We ran DFT-PBE on rutile O₂Rh (pressurized to 6 GPa) and found that its DOS within ~0.2 eV of E_F is 0.626 states/eV per atom. When cubic O₃Re (-1.2% (001) biaxial strain) is calculated with DFT-PBE (remark: doubtful), the DOS within ~0.2 eV of E_F is 0.210 states/eV per atom. When tetragonal Al₂CuNi (space group P4/mmm, No. 123) is calculated with DFT (r2SCAN), the DOS within ~0.2 eV of E_F is 0.222 states/eV per atom, the Fermi velocity averaged over the Fermi surface is 9.121 10⁵ m/s, the Hill shear modulus is 75.53 GPa, the isotropic Young's modulus in the Voigt–Reuss–Hill (VRH) scheme is 195.1 GPa, the elastic stiffness coefficient c11 is 205.5 GPa and the elastic stiffness coefficient c12 is 132.6 GPa. We ran rev-vdW-DF2 on hexagonal PTa (space group P6̄m2, No. 187) and found that its DOS within ~0.2 eV of E_F is 0.146 states/eV per atom, its intraband plasma frequency ω_p (isotropic average) is 2.071 eV, its free-carrier plasma energy in the ab plane is 1.851 eV, its Drude ħω_p (c-axis component) is 2.452 eV, its ρ × λ (directional average) is 52.54 10⁻¹⁶ Ω m² and its ρλ figure of merit for basal-plane transport is 61.55 10⁻¹⁶ Ω m².